## amorphous InGaZnO4 of low density (5.24 g/cm³), Ga atom (bonded to 4 O; 3.55 Å from the defect) at interstitial H (charge +1; as a hydroxyl; nearest metals Ga at 2.3 Å, Zn at 2.6 Å, In at 2.6 Å, Zn at 3.1 Å and Zn at 3.4 Å)
LAK on r²SCAN geometries results
remark: such values missed their lab check; a learned potential made the glass
C_Q(⁷¹Ga): 12.7 MHz